coherent GaP/Si(001) heterostructure with GaP strained to the substrate, mean line of the regular Ga atoms inside the GaP in a stack; r2SCAN ΔSCF on HSE06 geometries (remark: one small model of the interface); difference of the Ga 2p binding energy from that of gaseous GaCl3 (the solid's counted from the valence band maximum of Si, and the gas's from the vacuum level) -9.02 eV
Al2O3 film on the Al0.25Ga0.75N(0001) substrate, mean line of the regular Ga atoms inside the Al0.25Ga0.75N in a stack; PBEsol ΔSCF on HSE06 geometries (remark: one small model of the interface; the glass has partly ordered); Ga 2p BE shift with respect to GaCl3 vapour (energy zero: Al0.25Ga0.75N valence band maximum for the solid, vacuum level for the vapour) -10.32 eV
SiO2/Al0.25Ga0.75N (polar faces), mean line of the regular Ga atoms inside the Al0.25Ga0.75N in a stack; HSE06 ΔSCF (remark: one small model of the interface); Ga 2p BE shift with respect to GaCl3 vapour (energy zero: Al0.25Ga0.75N valence band maximum for the solid, vacuum level for the vapour) -11.26 eV
Al2O3 on As-terminated GaAs(001), mean line of the regular Ga atoms inside the GaAs in a stack; r2SCAN ΔSCF on HSE06 geometries (remark: one small model of the interface); Ga 2p BE shift with respect to GaCl3 vapour (energy zero: GaAs valence band maximum for the solid, vacuum level for the vapour) -9.45 eV
coherently strained Al0.5Ga0.5N on GaN(0001), mean line of the regular Ga atoms inside the GaN in a stack; HSE06 ΔSCF (remark: one small model of the interface; the alloy is an ordered stand-in); Ga 2p BE shift with respect to GaCl3 vapour (energy zero: GaN valence band maximum for the solid, vacuum level for the vapour) -11.12 eV
Si3N4/GaN (polar faces), mean line of the regular Ga atoms inside the GaN in a stack; HSE06 ΔSCF (remark: one small model of the interface); Ga 2p BE shift with respect to GaCl3 vapour (energy zero: GaN valence band maximum for the solid, vacuum level for the vapour) -11.12 eV
Al2SiO5 film on the GaN(0001) substrate, mean line of the regular Ga atoms inside the GaN in a stack; r2SCAN ΔSCF on HSE06 geometries (remark: one small model of the interface); Ga 2p BE shift with respect to GaCl3 vapour (energy zero: GaN valence band maximum for the solid, vacuum level for the vapour) -10.54 eV
coherently strained In0.5Ga0.5P on GaAs(001), mean line of the regular Ga atoms inside the GaAs in a stack; PBEsol ΔSCF on HSE06 geometries (remark: one small model of the interface; the alloy is an ordered stand-in); Ga 2p BE shift with respect to GaCl3 vapour (energy zero: GaAs valence band maximum for the solid, vacuum level for the vapour) -9.14 eV